Task: estimate the r2SCAN+D3(BJ) result for CsNbO3 in R3m.
Answer: electron effective mass m* 1.62 m_e

Task: estimate the r²SCAN result for LaScSb in I4/mmm.
Answer: DOS near EF (about ±0.2 eV) 1.308 states/eV per atom

Q: What does GGA-PBEsol give for FrCs2I3Br6 in C2/m?
A: The electron effective mass m* is 0.65 m_e.

Task: estimate the r²SCAN result for Mg2GaBiO6 in R3 (-3% biaxial strain in the (10-10) plane).
Answer: strain energy per atom 19.13 meV/atom and avg. in-plane stress (+ = tension) -9.575 GPa

Q: What does OFR2 give for HfTaGaC in P-3m1 (remark: doubtful: it includes the strain energy of another functional's geometry)?
A: The enthalpy of formation is -0.71 eV atom⁻¹.

Task: estimate the optB88-vdW result for chalcopyrite ZnSnP2 in I-42d (remark: doubtful: it includes the strain energy of another functional's geometry).
Answer: enthalpy of formation -0.21 eV atom⁻¹
In experiments on it, the formation enthalpy is -86.6 kJ/mol.

Q: What does PET-OMat-S (machine-learned potential) give for In3BNSb3 in R3m?
A: The volume is 25.5 A^3/atom.

Q: What does PET-MAD-S 1.6 (machine-learned potential) give for CdBe4SSe4 in I-4m2?
A: The enthalpy of formation is -0.91 eV atom⁻¹.

Q: What does B3PW91 give for Zr3SSe5 in P31m?
A: The calculated band gap is 1.54 eV.

Task: estimate the OFR2 result for La3P2S in Immm.
Answer: DOS near EF (about ±0.2 eV) 0.291 states/eV per atom

Task: estimate the r²SCAN result for Ti3Pt in Pm-3n.
Answer: DOS near EF (about ±0.2 eV) 1.183 states/eV per atom

Task: estimate the DFT-LDA result for Cu2STe in I-42d (remark: doubtful: it relaxed to a cell whose proportions differ from the given one's by over 8%).
Answer: elastic stiffness coefficient c11 86.53 GPa, elastic stiffness coefficient c12 77.26 GPa, elastic stiffness coefficient c13 93.72 GPa, elastic stiffness coefficient c33 109.9 GPa and elastic stiffness coefficient c44 14.41 GPa

Q: What does DFT-LDA give for Zr2Rh3Si in R-3m (remark: doubtful: it includes the strain energy of another functional's geometry)?
A: The enthalpy of formation is -0.92 eV atom⁻¹.

Task: estimate the HSE result for MgAg2SnTe4 in I-4 (+2.4% uniaxial strain along [100]) (remark: without LO-TO splitting).
Answer: highest-frequency Γ mode without LO–TO splitting 247 cm⁻¹

Task: estimate the PET-OMAD-S (machine-learned potential) result for Sr3HgF8 in Pm-3m.
Answer: Debye temperature derived from elastic moduli 261.5 K

Q: What does r2SCAN+D3(BJ)-ATM give for ZnSn2 in C2/m?
A: The DOS near EF (about ±0.2 eV) is 0.450 states/eV per atom and the mean Fermi velocity ⟨vF⟩ is 12.10 10⁵ m/s.